{"formula": "Sr2BiO3I", "sg": "P2_1/m", "xc": "r2SCAN+rVV10", "E_f [eV atom⁻¹]": -2.25}
{"formula": "Ca2Pd9Zn8", "sg": "R-3m", "xc": "r²SCAN", "E_f [eV atom⁻¹]": -0.55}
{"formula": "LiCuFe2S4", "sg": "P-1", "xc": "r²SCAN", "E_f [eV atom⁻¹]": -0.69}
{"formula": "ReCoOsIr7", "sg": "P4/nmm", "xc": "r²SCAN", "E_f [eV atom⁻¹]": -0.05}
{"formula": "ordered Na0.25Li0.75N", "sg": "Pmmm", "case": "spin polarization neglected", "xc": "r²SCAN", "E_f [eV atom⁻¹]": -0.28}
{"formula": "MoOBr4", "sg": "I4", "xc": "r2SCAN+rVV10", "E_f [eV atom⁻¹]": -0.92}
{"formula": "Li2Cu2Nb5S10", "sg": "Cm", "case": "no spin", "xc": "r2SCAN+rVV10", "E_f [eV atom⁻¹]": -1.25}
{"formula": "RuBe2", "sg": "P-62m", "xc": "GGA-PBE", "E_f [eV atom⁻¹]": 0.02}